DFT results

LAK with a full core hole on r2SCAN geometries run on amorphous 3:2:1 indium-gallium-zinc oxide, mean spectrum of 8 random O atoms, quenched, defect-free, sample ID 8, 1 eV broadening applied, energy calibrant: measured ZnO peak (remark: such values missed their lab check; a learned potential made the glass) finished: onset of the O K-edge absorption (where the cross-section reaches 0.25 Mb) = 532.08 eV, centroid of the O K-edge absorption (over 528 to 548 eV) = 538.61 eV, peak energy of the O K-edge absorption (1st of 2 peaks) = 534.5 eV, peak energy of the O K-edge absorption (2nd of 2 peaks) = 537.6 eV
r2SCAN with half a core hole run on a-Ga-Zn-O (cation ratio Ga:Zn = 1:5), O atom (of a hydroxyl; neighbours Zn at 1.94 Å (which has 4 O), Zn at 2.01 Å (4 O), Zn at 2.10 Å (4 O); H at 0.994 Å; 0.99 Å from the defect) at interstitial H (charge +1; as a hydroxyl; nearest metals Zn at 2.5 Å, Ga at 2.5 Å, Zn at 2.5 Å, Zn at 2.6 Å and Zn at 2.7 Å), 1 eV smearing, energy calibration from the experimental ZnO peak position (remark: such values missed their lab check; a learned potential made the glass) finished: onset of the O K-edge absorption (where the cross-section reaches 0.25 Mb) = 533.74 eV, centroid of the O K-edge absorption (over 528 to 548 eV) = 540.56 eV, peak energy of the O K-edge absorption (1st of 3 peaks) = 535.6 eV, peak energy of the O K-edge absorption (2nd of 3 peaks) = 540.9 eV, peak energy of the O K-edge absorption (3rd of 3 peaks) = 546.0 eV
r2SCAN with a full core hole run on a-In-Zn-O (cation ratio In:Zn = 1:2), O atom (neighbours Zn at 1.97 Å (which has 4 O), Zn at 2.03 Å (4 O), In at 2.11 Å (5 O), In at 2.31 Å (6 O); 2.23 Å from the defect) at an O vacancy (charge +2; the missing O was bonded to 2 In and 2 Zn; nearest metals Zn at 1.7 Å, In at 2.2 Å, In at 2.3 Å, Zn at 2.9 Å and Zn at 3.2 Å), 1 eV smearing, energy calibration from the experimental ZnO peak position (remark: such values missed their lab check; a learned potential made the glass) finished: onset of the O K-edge absorption (where the cross-section reaches 0.25 Mb) = 531.77 eV, centroid of the O K-edge absorption (over 528 to 548 eV) = 538.29 eV, peak energy of the O K-edge absorption (1st of 4 peaks) = 534.1 eV, peak energy of the O K-edge absorption (2nd of 4 peaks) = 537.8 eV, peak energy of the O K-edge absorption (3rd of 4 peaks) = 542.9 eV, peak energy of the O K-edge absorption (4th of 4 peaks) = 546.2 eV
r2SCAN with half a core hole run on amorphous Ga-Zn oxide (Ga:Zn = 1:1), O atom (of a hydroxyl; neighbours Ga at 1.89 Å (which has 4 O), Ga at 1.92 Å (4 O); H at 0.982 Å; 0.98 Å from the defect) at interstitial H (charge +1; as a hydroxyl; nearest metals Ga at 2.4 Å, Ga at 2.5 Å, Ga at 2.6 Å, Zn at 2.9 Å and Zn at 3.1 Å), 1 eV broadening, energy scale calibrated to ZnO's measured peak (remark: such values missed their lab check; a learned potential made the glass; includes a lasting rearrangement of the glass) finished: onset of the O K-edge absorption (where the cross-section reaches 0.25 Mb) = 534.73 eV, centroid of the O K-edge absorption (over 528 to 548 eV) = 540.64 eV, peak energy of the O K-edge absorption (the only peak) = 539.1 eV
r2SCAN with a full core hole run on a-In-Zn-O (cation ratio In:Zn = 5:1), O atom (neighbours In at 2.06 Å (which has 6 O), In at 2.07 Å (6 O), In at 2.20 Å (6 O)), quenched, defect-free, sample ID 3, 1 eV broadening applied, energy calibrant: measured ZnO peak (remark: such values missed their lab check; a learned potential made the glass) finished: onset of the O K-edge absorption (where the cross-section reaches 0.25 Mb) = 531.41 eV, centroid of the O K-edge absorption (over 528 to 548 eV) = 538.27 eV, peak energy of the O K-edge absorption (1st of 2 peaks) = 533.1 eV, peak energy of the O K-edge absorption (2nd of 2 peaks) = 536.4 eV
r2SCAN with a full core hole run on amorphous 1:3:2 indium-gallium-zinc oxide, O atom (neighbours Ga at 1.83 Å (which has 4 O), Zn at 1.97 Å (4 O), In at 2.20 Å (6 O)), quenched, defect-free, sample ID 8, 1 eV broadening applied, energy calibrant: measured ZnO peak (remark: such values missed their lab check; a learned potential made the glass) finished: onset of the O K-edge absorption (where the cross-section reaches 0.25 Mb) = 531.46 eV, centroid of the O K-edge absorption (over 528 to 548 eV) = 538.51 eV, peak energy of the O K-edge absorption (1st of 3 peaks) = 533.1 eV, peak energy of the O K-edge absorption (2nd of 3 peaks) = 536.1 eV, peak energy of the O K-edge absorption (3rd of 3 peaks) = 543.0 eV
r2SCAN with half a core hole run on amorphous In-Ga oxide (In:Ga = 1:5), O atom (neighbours Ga at 1.81 Å (which has 4 O), Ga at 1.92 Å (3 O), In at 2.12 Å (5 O); 2.17 Å from the defect) at an O vacancy (charge 0; the missing O was bonded to 4 Ga; nearest metals Ga at 1.3 Å, Ga at 1.6 Å, Ga at 2.3 Å, Ga at 2.3 Å and Ga at 3.4 Å), 1 eV broadening, energy scale calibrated to ZnO's measured peak (remark: such values missed their lab check; a learned potential made the glass) finished: onset of the O K-edge absorption (where the cross-section reaches 0.25 Mb) = 531.71 eV, centroid of the O K-edge absorption (over 528 to 548 eV) = 538.66 eV, peak energy of the O K-edge absorption (1st of 2 peaks) = 535.2 eV, peak energy of the O K-edge absorption (2nd of 2 peaks) = 537.4 eV
r2SCAN with a full core hole run on amorphous In-Ga-Zn oxide (In:Ga:Zn = 4:1:1), O atom (neighbours Ga at 1.87 Å (which has 4 O), Ga at 1.98 Å (4 O), Zn at 2.05 Å (3 O), In at 2.18 Å (5 O); 2.54 Å from the defect) at an O vacancy (charge 0; the missing O was bonded to 2 In, 1 Ga and 1 Zn; nearest metals Zn at 1.7 Å, Ga at 1.7 Å, In at 2.4 Å, In at 2.4 Å and Ga at 3.3 Å), 1 eV broadening, energy scale calibrated to ZnO's measured peak (remark: such values missed their lab check; a learned potential made the glass) finished: onset of the O K-edge absorption (where the cross-section reaches 0.25 Mb) = 532.32 eV, centroid of the O K-edge absorption (over 528 to 548 eV) = 538.72 eV, peak energy of the O K-edge absorption (1st of 3 peaks) = 535.9 eV, peak energy of the O K-edge absorption (2nd of 3 peaks) = 539.3 eV, peak energy of the O K-edge absorption (3rd of 3 peaks) = 544.1 eV